With LAK + Boltzmann transport with a constant relaxation time, we obtain for Sr3Rh8B6 in Fmmm, #69 (structure optimized with r2SCAN, axes chosen so that c > b > a) (remark: the same calculation in r2SCAN missed its lab check on Hall coefficients for a constant mean free path) a weak-field ordinary Hall coefficient at 295 K with the magnetic field along the a axis of 5.52 ×10⁻¹⁰ m³/C, an ordinary low-field Hall coefficient RH for B ∥ b at 295 K (negative for electrons) of 2.47 ×10⁻¹⁰ m³/C, a 295 K low-field ordinary Hall coefficient (B along c, electrons negative, holes positive) of 6.46 ×10⁻¹⁰ m³/C and a direction-averaged ordinary low-field Hall coefficient RH at 295 K (negative for electrons) of 4.82 ×10⁻¹⁰ m³/C. With LAK + Boltzmann transport with a constant relaxation time, we obtain for Pd5B2 in C2/c, #15 (r²SCAN geometry, b < c < a setting) (remark: the same calculation in r2SCAN missed its lab check on Hall coefficients for a constant mean free path; a component's sign depends on the scattering that is assumed) a direction-averaged ordinary low-field Hall coefficient RH at 295 K (negative for electrons) of 1.56 ×10⁻¹⁰ m³/C. With r2SCAN + Boltzmann transport with electron-phonon scattering, we obtain for rock-salt indium(II) telluride (remark: this method missed its lab check on Hall coefficients for a constant mean free path; without dispersion, so weakly bound layers or chains may lie too far apart; the phonons aren't converged) a weak-field ordinary Hall coefficient at 295 K of -4.03 ×10⁻¹⁰ m³/C and a phonon-limited Hall mobility μH at 295 K of 16 cm² V⁻¹ s⁻¹. With r2SCAN + spin-orbit coupling + Boltzmann transport with a constant relaxation time, we obtain for MgPd5P in P4/mmm (r2SCAN structure) (remark: the same calculation in r2SCAN missed its lab check on Hall coefficients for a constant mean free path; the mean Hall coefficient's sign depends on the scattering that is assumed) a weak-field ordinary Hall coefficient at 295 K with the magnetic field along the a axis of 1.03 ×10⁻¹⁰ m³/C, a 295 K low-field ordinary Hall coefficient (B along c, electrons negative, holes positive) of -3.46 ×10⁻¹⁰ m³/C and a direction-averaged ordinary low-field Hall coefficient RH at 295 K (negative for electrons) of -0.467 ×10⁻¹⁰ m³/C. With PBEsol + Boltzmann transport with a constant mean free path, we obtain for BaMgGe in P4/nmm, #129 (structure optimized with r2SCAN) (remark: the same calculation in r2SCAN missed its lab check; the mean Hall coefficient's sign depends on the scattering that is assumed; so anisotropic that a polycrystal's value can lie far from the mean) a weak-field ordinary Hall coefficient at 295 K with the magnetic field along the a axis of -33.0 ×10⁻¹⁰ m³/C, a 295 K low-field ordinary Hall coefficient (B along c, electrons negative, holes positive) of 49.3 ×10⁻¹⁰ m³/C and a direction-averaged ordinary low-field Hall coefficient RH at 295 K (negative for electrons) of -5.54 ×10⁻¹⁰ m³/C. Calculations on Zr5NiSb3 in P63/mcm, #193 (structure optimized with r2SCAN) with HSE06 + Boltzmann transport with a constant relaxation time (remark: the same calculation in r2SCAN missed its lab check on Hall coefficients for a constant mean free path; the mean Hall coefficient's sign depends on the scattering that is assumed; so anisotropic that a polycrystal's value can lie far from the mean) yield a weak-field ordinary Hall coefficient at 295 K with the magnetic field along the a axis of 0.125 ×10⁻¹⁰ m³/C, a 295 K low-field ordinary Hall coefficient (B along c, electrons negative, holes positive) of -6.14 ×10⁻¹⁰ m³/C and a direction-averaged ordinary low-field Hall coefficient RH at 295 K (negative for electrons) of -1.96 ×10⁻¹⁰ m³/C. Calculations on SrPt2As2 in P21/c, #14 (r²SCAN geometry, b < c < a setting) with HSE06 + Boltzmann transport with a constant mean free path (remark: the same calculation in r2SCAN missed its lab check; a component's sign depends on the scattering that is assumed; so anisotropic that a polycrystal's value can lie far from the mean) yield a direction-averaged ordinary low-field Hall coefficient RH at 295 K (negative for electrons) of 0.130 ×10⁻¹⁰ m³/C. Calculations on Lu3Ni2Ge3 in Cmcm, #63 (structure optimized with r2SCAN, axes chosen so that c > b > a) with r2SCAN + Boltzmann transport with a constant relaxation time (remark: this method missed its lab check on Hall coefficients for a constant mean free path; so anisotropic that a polycrystal's value can lie far from the mean) yield a weak-field ordinary Hall coefficient at 295 K with the magnetic field along the a axis of -5.79 ×10⁻¹⁰ m³/C, an ordinary low-field Hall coefficient RH for B ∥ b at 295 K (negative for electrons) of 5.60 ×10⁻¹⁰ m³/C, a 295 K low-field ordinary Hall coefficient (B along c, electrons negative, holes positive) of 11.9 ×10⁻¹⁰ m³/C and a direction-averaged ordinary low-field Hall coefficient RH at 295 K (negative for electrons) of 3.91 ×10⁻¹⁰ m³/C. With r2SCAN + spin-orbit coupling + Boltzmann transport with a constant relaxation time, we obtain for Mo3CoB3 in Cmcm, #63 (structure optimized with r2SCAN, axes chosen so that c > b > a) (remark: the same calculation in r2SCAN missed its lab check on Hall coefficients for a constant mean free path; a component's sign depends on the scattering that is assumed) a weak-field ordinary Hall coefficient at 295 K with the magnetic field along the a axis of 5.00 ×10⁻¹⁰ m³/C, an ordinary low-field Hall coefficient RH for B ∥ b at 295 K (negative for electrons) of -0.619 ×10⁻¹⁰ m³/C, a 295 K low-field ordinary Hall coefficient (B along c, electrons negative, holes positive) of -5.04 ×10⁻¹⁰ m³/C and a direction-averaged ordinary low-field Hall coefficient RH at 295 K (negative for electrons) of -0.221 ×10⁻¹⁰ m³/C. Calculations on CaIr3Si7 in R-3c, #167 (structure optimized with r2SCAN) with HSE06 + Boltzmann transport with a constant relaxation time (remark: the same calculation in r2SCAN missed its lab check on Hall coefficients for a constant mean free path) yield a weak-field ordinary Hall coefficient at 295 K with the magnetic field along the a axis of 5.37 ×10⁻¹⁰ m³/C, a 295 K low-field ordinary Hall coefficient (B along c, electrons negative, holes positive) of 8.24 ×10⁻¹⁰ m³/C and a direction-averaged ordinary low-field Hall coefficient RH at 295 K (negative for electrons) of 6.33 ×10⁻¹⁰ m³/C. With r2SCAN + spin-orbit coupling + Boltzmann transport with a constant relaxation time, we obtain for LuB12 in Fm-3m (r2SCAN structure) (remark: the same calculation in r2SCAN missed its lab check on Hall coefficients for a constant mean free path) a weak-field ordinary Hall coefficient at 295 K of -4.45 ×10⁻¹⁰ m³/C. With LAK + Boltzmann transport with a constant mean free path, we obtain for dinickel boride in I4/mcm, #140 (structure optimized with r2SCAN) (remark: the same calculation in r2SCAN missed its lab check) a weak-field ordinary Hall coefficient at 295 K with the magnetic field along the a axis of 1.19 ×10⁻¹⁰ m³/C, a 295 K low-field ordinary Hall coefficient (B along c, electrons negative, holes positive) of -0.995 ×10⁻¹⁰ m³/C and a direction-averaged ordinary low-field Hall coefficient RH at 295 K (negative for electrons) of 0.458 ×10⁻¹⁰ m³/C. With PBEsol + Boltzmann transport with a constant mean free path, we obtain for HfCoAs in Pnma, #62 (r²SCAN geometry, b < a < c setting) (remark: the same calculation in r2SCAN missed its lab check; its Fermi surface is small, so slight doping could change this greatly) a weak-field ordinary Hall coefficient at 295 K with the magnetic field along the a axis of -207 ×10⁻¹⁰ m³/C, an ordinary low-field Hall coefficient RH for B ∥ b at 295 K (negative for electrons) of -2.83 ×10⁻¹⁰ m³/C, a 295 K low-field ordinary Hall coefficient (B along c, electrons negative, holes positive) of 162 ×10⁻¹⁰ m³/C and a direction-averaged ordinary low-field Hall coefficient RH at 295 K (negative for electrons) of -16.1 ×10⁻¹⁰ m³/C. With r2SCAN + spin-orbit coupling + Boltzmann transport with a constant mean free path, we obtain for LaRu3B2 in P6/mmm, #191 (structure optimized with r2SCAN) (remark: the same calculation in r2SCAN missed its lab check) a weak-field ordinary Hall coefficient at 295 K with the magnetic field along the a axis of 0.962 ×10⁻¹⁰ m³/C, a 295 K low-field ordinary Hall coefficient (B along c, electrons negative, holes positive) of 0.318 ×10⁻¹⁰ m³/C and a direction-averaged ordinary low-field Hall coefficient RH at 295 K (negative for electrons) of 0.747 ×10⁻¹⁰ m³/C. With PBEsol + Boltzmann transport with a constant relaxation time, we obtain for ZrCu5 in F-43m, #216 (structure optimized with r2SCAN) (remark: the same calculation in r2SCAN missed its lab check on Hall coefficients for a constant mean free path; the mean Hall coefficient's sign depends on the scattering that is assumed) a weak-field ordinary Hall coefficient at 295 K of -0.342 ×10⁻¹⁰ m³/C. With PBEsol + Boltzmann transport with a constant mean free path, we obtain for Li4Ba3Sn8 in C2/m (r2SCAN structure, axes b < c < a) (remark: the same calculation in r2SCAN missed its lab check; a component's sign depends on the scattering that is assumed; so anisotropic that a polycrystal's value can lie far from the mean) a direction-averaged ordinary low-field Hall coefficient RH at 295 K (negative for electrons) of -21.3 ×10⁻¹⁰ m³/C. With r2SCAN + spin-orbit coupling + Boltzmann transport with a constant mean free path, we obtain for La2MgNi2 in P4/mbm, #127 (structure optimized with r2SCAN) (remark: the same calculation in r2SCAN missed its lab check) a weak-field ordinary Hall coefficient at 295 K with the magnetic field along the a axis of -1.09 ×10⁻¹⁰ m³/C, a 295 K low-field ordinary Hall coefficient (B along c, electrons negative, holes positive) of -1.15 ×10⁻¹⁰ m³/C and a direction-averaged ordinary low-field Hall coefficient RH at 295 K (negative for electrons) of -1.11 ×10⁻¹⁰ m³/C. Calculations on α-NbPt3 (after r2SCAN structural relaxation, unit cell with a < c < b) with LAK + Boltzmann transport with a constant relaxation time (remark: the same calculation in r2SCAN missed its lab check on Hall coefficients for a constant mean free path; so anisotropic that a polycrystal's value can lie far from the mean) yield a weak-field ordinary Hall coefficient at 295 K with the magnetic field along the a axis of 8.00 ×10⁻¹⁰ m³/C, an ordinary low-field Hall coefficient RH for B ∥ b at 295 K (negative for electrons) of 5.78 ×10⁻¹⁰ m³/C, a 295 K low-field ordinary Hall coefficient (B along c, electrons negative, holes positive) of 3.27 ×10⁻¹⁰ m³/C and a direction-averaged ordinary low-field Hall coefficient RH at 295 K (negative for electrons) of 5.68 ×10⁻¹⁰ m³/C. Calculations on L12 Pt3Ag with r2SCAN + Boltzmann transport with electron-phonon scattering (remark: this method missed its lab check on Hall coefficients for a constant mean free path) yield a weak-field ordinary Hall coefficient at 295 K of -1.89 ×10⁻¹⁰ m³/C and a phonon-limited Hall mobility μH at 295 K of 21 cm² V⁻¹ s⁻¹. Calculations on BaAuSn3 in I4mm, #107 (structure optimized with r2SCAN) with r2SCAN + Boltzmann transport with a constant relaxation time (remark: this method missed its lab check on Hall coefficients for a constant mean free path; so anisotropic that a polycrystal's value can lie far from the mean) yield a weak-field ordinary Hall coefficient at 295 K with the magnetic field along the a axis of 9.31 ×10⁻¹⁰ m³/C, a 295 K low-field ordinary Hall coefficient (B along c, electrons negative, holes positive) of 7.71 ×10⁻¹⁰ m³/C and a direction-averaged ordinary low-field Hall coefficient RH at 295 K (negative for electrons) of 8.78 ×10⁻¹⁰ m³/C. With HSE06 + Boltzmann transport with a constant relaxation time, we obtain for orthorhombic molybdenum digermanide (r²SCAN geometry, b < a < c setting) (remark: the same calculation in r2SCAN missed its lab check on Hall coefficients for a constant mean free path; its Fermi surface is small, so slight doping could change this greatly; a component's sign depends on the scattering that is assumed) a weak-field ordinary Hall coefficient at 295 K with the magnetic field along the a axis of -11.3 ×10⁻¹⁰ m³/C, an ordinary low-field Hall coefficient RH for B ∥ b at 295 K (negative for electrons) of -126 ×10⁻¹⁰ m³/C, a 295 K low-field ordinary Hall coefficient (B along c, electrons negative, holes positive) of -168 ×10⁻¹⁰ m³/C and a direction-averaged ordinary low-field Hall coefficient RH at 295 K (negative for electrons) of -102 ×10⁻¹⁰ m³/C. Calculations on LaRhZn in Pnma, #62 (r²SCAN geometry, b < a < c setting) with PBEsol + Boltzmann transport with a constant relaxation time (remark: the same calculation in r2SCAN missed its lab check on Hall coefficients for a constant mean free path; a component's sign depends on the scattering that is assumed; so anisotropic that a polycrystal's value can lie far from the mean) yield a weak-field ordinary Hall coefficient at 295 K with the magnetic field along the a axis of -6.65 ×10⁻¹⁰ m³/C, an ordinary low-field Hall coefficient RH for B ∥ b at 295 K (negative for electrons) of -5.02 ×10⁻¹⁰ m³/C, a 295 K low-field ordinary Hall coefficient (B along c, electrons negative, holes positive) of 0.643 ×10⁻¹⁰ m³/C and a direction-averaged ordinary low-field Hall coefficient RH at 295 K (negative for electrons) of -3.67 ×10⁻¹⁰ m³/C. Calculations on EuGe2-type barium silicide with RPBE + Boltzmann transport with electron-phonon scattering (remark: the same calculation in r2SCAN missed its lab check on Hall coefficients for a constant mean free path) yield a weak-field ordinary Hall coefficient at 295 K with the magnetic field along the a axis of -3.74 ×10⁻¹⁰ m³/C, a 295 K low-field ordinary Hall coefficient (B along c, electrons negative, holes positive) of -5.77 ×10⁻¹⁰ m³/C, a direction-averaged ordinary low-field Hall coefficient RH at 295 K (negative for electrons) of -4.41 ×10⁻¹⁰ m³/C and a Hall mobility μH limited by electron-phonon scattering (T = 295 K, from orientationally averaged quantities) of 13 cm² V⁻¹ s⁻¹. Calculations on Al4Ca in I4/mmm, #139 (structure optimized with r2SCAN) with r2SCAN + Boltzmann transport with a constant relaxation time (remark: this method missed its lab check on Hall coefficients for a constant mean free path; the mean Hall coefficient's sign depends on the scattering that is assumed; so anisotropic that a polycrystal's value can lie far from the mean) yield a weak-field ordinary Hall coefficient at 295 K with the magnetic field along the a axis of 2.69 ×10⁻¹⁰ m³/C, a 295 K low-field ordinary Hall coefficient (B along c, electrons negative, holes positive) of 0.832 ×10⁻¹⁰ m³/C and a direction-averaged ordinary low-field Hall coefficient RH at 295 K (negative for electrons) of 2.07 ×10⁻¹⁰ m³/C. With r2SCAN + spin-orbit coupling + Boltzmann transport with a constant relaxation time, we obtain for Cu3Au-type TaIr3 (structure optimized with r2SCAN) (remark: the same calculation in r2SCAN missed its lab check on Hall coefficients for a constant mean free path) a weak-field ordinary Hall coefficient at 295 K of 3.04 ×10⁻¹⁰ m³/C. Calculations on Nb4N5 in I4/m, #87 (structure optimized with r2SCAN) with r2SCAN + spin-orbit coupling + Boltzmann transport with a constant relaxation time (remark: the same calculation in r2SCAN missed its lab check on Hall coefficients for a constant mean free path; so anisotropic that a polycrystal's value can lie far from the mean) yield a weak-field ordinary Hall coefficient at 295 K with the magnetic field along the a axis of -1.41 ×10⁻¹⁰ m³/C, a 295 K low-field ordinary Hall coefficient (B along c, electrons negative, holes positive) of -6.38 ×10⁻¹⁰ m³/C and a direction-averaged ordinary low-field Hall coefficient RH at 295 K (negative for electrons) of -3.07 ×10⁻¹⁰ m³/C. Calculations on Ir3Si in I4/mcm, #140 (structure optimized with r2SCAN) with PBEsol + Boltzmann transport with a constant relaxation time (remark: the same calculation in r2SCAN missed its lab check on Hall coefficients for a constant mean free path; the mean Hall coefficient's sign depends on the scattering that is assumed) yield a weak-field ordinary Hall coefficient at 295 K with the magnetic field along the a axis of -0.609 ×10⁻¹⁰ m³/C, a 295 K low-field ordinary Hall coefficient (B along c, electrons negative, holes positive) of -1.97 ×10⁻¹⁰ m³/C and a direction-averaged ordinary low-field Hall coefficient RH at 295 K (negative for electrons) of -1.06 ×10⁻¹⁰ m³/C. With HSE06 + Boltzmann transport with a constant relaxation time, we obtain for Mg2Cu3Si in P63/mmc, #194 (structure optimized with r2SCAN) (remark: the same calculation in r2SCAN missed its lab check on Hall coefficients for a constant mean free path; so anisotropic that a polycrystal's value can lie far from the mean) a weak-field ordinary Hall coefficient at 295 K with the magnetic field along the a axis of 1.17 ×10⁻¹⁰ m³/C, a 295 K low-field ordinary Hall coefficient (B along c, electrons negative, holes positive) of 0.137 ×10⁻¹⁰ m³/C and a direction-averaged ordinary low-field Hall coefficient RH at 295 K (negative for electrons) of 0.825 ×10⁻¹⁰ m³/C. Calculations on Pt5ZnP in P4/mmm, #123 (structure optimized with r2SCAN) with LAK + Boltzmann transport with a constant relaxation time (remark: the same calculation in r2SCAN missed its lab check on Hall coefficients for a constant mean free path) yield a weak-field ordinary Hall coefficient at 295 K with the magnetic field along the a axis of 4.11 ×10⁻¹⁰ m³/C, a 295 K low-field ordinary Hall coefficient (B along c, electrons negative, holes positive) of 1.19 ×10⁻¹⁰ m³/C and a direction-averaged ordinary low-field Hall coefficient RH at 295 K (negative for electrons) of 3.14 ×10⁻¹⁰ m³/C. With r2SCAN + Boltzmann transport with a constant relaxation time, we obtain for TiOsP in P-62m, #189 (structure optimized with r2SCAN) (remark: this method missed its lab check on Hall coefficients for a constant mean free path; a component's sign depends on the scattering that is assumed; so anisotropic that a polycrystal's value can lie far from the mean) a weak-field ordinary Hall coefficient at 295 K with the magnetic field along the a axis of -1.11 ×10⁻¹⁰ m³/C, a 295 K low-field ordinary Hall coefficient (B along c, electrons negative, holes positive) of 8.12 ×10⁻¹⁰ m³/C and a direction-averaged ordinary low-field Hall coefficient RH at 295 K (negative for electrons) of 1.96 ×10⁻¹⁰ m³/C. With PBEsol + Boltzmann transport with a constant mean free path, we obtain for Ca3Tl5 in Cmcm, #63 (r²SCAN geometry, b < a < c setting) (remark: the same calculation in r2SCAN missed its lab check; a component's sign depends on the scattering that is assumed) a weak-field ordinary Hall coefficient at 295 K with the magnetic field along the a axis of -5.30 ×10⁻¹⁰ m³/C, an ordinary low-field Hall coefficient RH for B ∥ b at 295 K (negative for electrons) of 3.56 ×10⁻¹⁰ m³/C, a 295 K low-field ordinary Hall coefficient (B along c, electrons negative, holes positive) of 1.40 ×10⁻¹⁰ m³/C and a direction-averaged ordinary low-field Hall coefficient RH at 295 K (negative for electrons) of -0.114 ×10⁻¹⁰ m³/C. With HSE06 + Boltzmann transport with a constant relaxation time, we obtain for HfIrSn in P-62m, #189 (structure optimized with r2SCAN) (remark: the same calculation in r2SCAN missed its lab check on Hall coefficients for a constant mean free path; so anisotropic that a polycrystal's value can lie far from the mean; numerically unsure, as it hardly conducts in one direction) a weak-field ordinary Hall coefficient at 295 K with the magnetic field along the a axis of 10.4 ×10⁻¹⁰ m³/C, a 295 K low-field ordinary Hall coefficient (B along c, electrons negative, holes positive) of 10.5 ×10⁻¹⁰ m³/C and a direction-averaged ordinary low-field Hall coefficient RH at 295 K (negative for electrons) of 10.5 ×10⁻¹⁰ m³/C.